Calculated properties

At the DFT (LDA) level, a neutral O-site vacancy (next to 2 Co and 1 Ni) in rhombohedral Co₃NiO₈ (space group R3̄m, no. 166) (24-atom host supercell, chemical potentials taken from the elemental phases) (remark: doubtful: it includes the strain energy of another functional's geometry) shows a formation energy of 2.63 eV.
At the r²SCAN+rVV10 level, a neutral Ni-site vacancy in hexagonal SrNi₂Ge (space group P6₃/mmc, no. 194) (32-atom host supercell, chemical potentials taken from the elemental phases) shows a formation energy of 0.55 eV.
According to PET-OMat-S (machine-learned potential), a neutral Al-site vacancy (site 3 of 5) in tetragonal Zn₃GaAl₁₂ (space group P4/mmm, no. 123) (32-atom host supercell, chemical potentials taken from the elemental phases) has a formation energy of 0.39 eV.
At the hybrid DFT (HSE06) level, a neutral In-on-Li antisite (site 2 of 2) in monoclinic Li₂In₂SiS₆ (space group Cc, no. 9) (44-atom host supercell, chemical potentials taken from the elemental phases) shows a formation energy of 2.68 eV.
According to DFT (r2SCAN), a neutral Pt-on-W antisite in monoclinic W₂Mo₇Pt₃ (space group Pm, no. 6) (24-atom host supercell, chemical potentials taken from the elemental phases) (remark: doubtful: it includes the strain energy of another functional's geometry) has a formation energy of -0.95 eV.
At the DFT (PBEsol) level, a neutral B-site vacancy (site 3 of 3) in orthorhombic URuB₄ (space group Cmmm, no. 65) (24-atom host supercell, chemical potentials taken from the elemental phases) shows a formation energy of 1.58 eV.
At the DFT (LDA) level, neutral Ar at an interstitial site in cubic Ba₄LaSn₃O₁₂ (space group Im3̄m, no. 229) (40-atom host supercell, chemical potentials taken from the elemental phases) (remark: doubtful: it includes the strain energy of another functional's geometry) shows a formation energy of 3.86 eV.
According to DFT (PBEsol), a neutral Ti vacancy (13-fold site) in Ti6FeIn2 (space group P-62m) (27-atom cell, from the pure elements) has a formation energy of 1.97 eV.
At the PET-OMat-S (machine-learned potential) level, a neutral N vacancy in Ga3NAs2 (space group C2221) (24-atom cell, from the pure elements) shows a formation energy of 1.87 eV.
At the PET-OMat-S (machine-learned potential) level, neutral H at an interstitial site in monoclinic ordered Sc₀.₅Al₀.₅N (space group P2/m, no. 10) (24-atom host supercell, chemical potentials taken from the elemental phases) shows a formation energy of 1.88 eV.
At the DFT (LDA) level, a neutral Sb interstitial in LaYAsSb (space group R3m) (28-atom cell, from the pure elements) (remark: doubtful: it includes the strain energy of another functional's geometry) shows a formation energy of 1.64 eV.
At the hybrid DFT (HSE06) level, a neutral Rh-site vacancy in tetragonal Mg₂NbRh₄In (space group P4/mmm, no. 123) (32-atom host supercell, chemical potentials taken from the elemental phases) (remark: doubtful: it includes the strain energy of another functional's geometry) shows a formation energy of 2.54 eV.
According to SOGGA11, a neutral Pd-on-Sb antisite (site 2 of 3) in tetragonal Sr₂CaPd₃Sb₄ (space group P4̄m2, no. 115) (30-atom host supercell, chemical potentials taken from the elemental phases) (remark: doubtful: it includes the strain energy of another functional's geometry) has a formation energy of 0.48 eV.
According to DFT (PBEsol), a neutral V vacancy in K2VFCl4 (space group P4/mmm) (32-atom cell, from the pure elements) has a formation energy of 4.89 eV.
According to DFT (PBEsol), a neutral Mo-on-Ni antisite in tetragonal SrMoNiP₂ (space group I4̄m2, no. 119) (25-atom host supercell, chemical potentials taken from the elemental phases) has a formation energy of 1.08 eV.
According to DFT (LDA), the neutral In self-interstitial in orthorhombic Y₂ScInN₄ (space group Pmm2, no. 25) (32-atom host supercell, chemical potentials taken from the elemental phases) (remark: doubtful: it includes the strain energy of another functional's geometry) has a formation energy of 7.14 eV.
According to hybrid DFT (HSE06), neutral B at an interstitial site in monoclinic PdZrMoSe₆ (space group Cm, no. 8) (27-atom host supercell, chemical potentials taken from the elemental phases) (remark: doubtful: it includes the strain energy of another functional's geometry) has a formation energy of 1.24 eV.
At the DFT (r2SCAN) level, a neutral Sn-site vacancy (site 1 of 2) in triclinic PbSn₂S₃ (space group P1̄, no. 2) (36-atom host supercell, chemical potentials taken from the elemental phases) shows a formation energy of 2.14 eV.
At the DFT (r2SCAN) level, a neutral Cu-on-Sc antisite in YScCu (space group P4/nmm) (24-atom cell, from the pure elements) shows a formation energy of 0.78 eV.
At the DFT (PBEsol) level, a neutral Ru-site vacancy in orthorhombic RuFeIr₄ (space group Pmmm, no. 47) (36-atom host supercell, chemical potentials taken from the elemental phases) shows a formation energy of 2.31 eV.
According to DFT (PBEsol), a neutral Au-on-La antisite in Ba3LaAu4 (space group P4/mmm) (32-atom cell, from the pure elements) (remark: doubtful) has a formation energy of 1.56 eV.
At the DFT (LDA) level, a neutral W-site vacancy (next to 2 S and 4 Se) in monoclinic WSSe (space group Pm, no. 6) (24-atom host supercell, chemical potentials taken from the elemental phases) (remark: doubtful: it includes the strain energy of another functional's geometry) shows a formation energy of 5.12 eV.
At the DFT (r2SCAN) level, a neutral Ti-site vacancy in tetragonal SrCaTi₂O₆ (space group I4̄2m, no. 121) (40-atom host supercell, chemical potentials taken from the elemental phases) shows a formation energy of 16.52 eV.
At the MACE-MPA-0 (machine-learned potential) level, a neutral As interstitial in Pb4AsI5 (space group P-1) (30-atom cell, from the pure elements) shows a formation energy of 0.68 eV.
At the r²SCAN+rVV10+SOC level, a neutral Zn-on-Ag antisite (14-fold site) in ScAg8Zn4 (space group C2/m) (26-atom cell, from the pure elements) (remark: doubtful: it includes the strain energy of another functional's geometry) shows a formation energy of 0.05 eV.
According to SevenNet-0 (machine-learned potential), a neutral Hf-site vacancy (8-fold site) in hexagonal Hf₅Pt₃ (space group P6₃/mcm, no. 193) (supercell size: 32 atoms, chemical potential limit: Pt-rich) has a formation energy of -0.93 eV.
According to GAM, a neutral In-on-Ga antisite (site 1 of 3) in trigonal In₃Ga₃Se₅Te (space group P3m1, no. 156) (48-atom host supercell, chemical potentials taken from the elemental phases) (remark: doubtful: it includes the strain energy of another functional's geometry) has a formation energy of 0.67 eV.
At the PET-MAD-S 1.6 (machine-learned potential) level, a neutral Sn-on-Se antisite in a sheet of Pd5SnSe2 (32-atom cell, from the pure elements) shows a formation energy of 0.48 eV.
At the hybrid DFT (HSE06) level, a neutral Cu-site vacancy in monoclinic YCuS₂ (space group P2₁/c, no. 14) (32-atom host supercell, chemical potentials taken from the elemental phases) (remark: doubtful: it includes the strain energy of another functional's geometry) shows a formation energy of 1.32 eV.
According to DFT (PBEsol), a neutral Pt vacancy (4-fold site) in Y2Pt3AgGe4 (space group P-4m2) (30-atom cell, from the pure elements) has a formation energy of 2.00 eV.
According to DFT (r2SCAN), a neutral Ag vacancy in AgZn5Ga4 (space group R-3m) (40-atom cell, from the pure elements) has a formation energy of 0.90 eV.
According to DFT (PBEsol), a neutral Ag vacancy (site 1 of 3) in Ag3In (space group C2/m) (32-atom cell, In-rich) has a formation energy of 0.63 eV.